Computed values

Sc₄AuCSb (space group Cmcm) / DFT-r2SCAN / volume per atom: 20.1 Å³ per atom
Y₆Ni₁₃Al₄ (space group Im3̄m) / DFT-r2SCAN / formation energy per atom: -0.51 eV per atom